DFT results

Within r²SCAN on HSE06 geometries, the Ge<sub>Al</sub>–Ti<sub>Al</sub> pair in aluminum nitride (charge -1, spin 1/2, about Cs symmetry, nucleus: N with 3 Al at 1.80 to 2.00 Å and 1 Ti at 1.88 Å, 1.88 Å from the atom with the most spin) (remark: in a test radical the isotropic part was over 25% off the all-electron value) is found to have an isotropic ¹⁴N hyperfine coupling a of -4.36 MHz and an axial ¹⁴N hyperfine coupling b (A∥ = a + 2b) of -0.53 MHz.